Computed values

O interstitial in amorphous In-Ga-Zn-O (In:Ga:Zn = 1:1:4), mean of the values at the individual sites | HSE06 (relaxed in HSE06) (remark: a learned potential made the glass; not checked against measurements; it may sooner change its charge at most sites; a lower hop is often missed) | lowest single-hop barrier (charge 0, the O-O bond passes to another pair of O) 1.39 eV